Simulation summary

r2SCAN predicts that the (11-20) surface of MgZnO2 (P3m1) (9.9 Å film) (remark: doubtful: it includes the strain energy of another functional's geometry) has a surface energy of 1.32 J/m².